First-principles data

Task: estimate the rev-vdW-DF2 result for Al(N(CH3)2)2(Me-amd) adsorbed on Al/Rh-terminated RhAl(110) (Me-amd: N,N'-dimethylacetamidinate).
Answer: shortest bond from adsorbate Al to surface Rh 2.42 Å, shortest bond from adsorbate Al to surface Al 2.78 Å, shortest bond from adsorbate N to surface Al 2.02 Å, longest Al-N bond length within the adsorbate 1.97 Å, longest C-N bond length within the adsorbate 1.48 Å and C-C bond length within the adsorbate 1.51 Å

Q: What does rev-vdW-DF2 give for the AlH(acac) surface species on the (111) facet of Rh (acac: acetylacetonate)?
A: The shortest bond from adsorbate Al to surface Rh is 2.41 Å, the shortest bond from adsorbate H to surface Rh is 1.64 Å, the longest C-C bond length within the adsorbate is 1.49 Å, the longest Al-O bond length within the adsorbate is 1.83 Å, the C-O bond length within the adsorbate is 1.30 Å and the Al-H bond length within the adsorbate is 1.93 Å.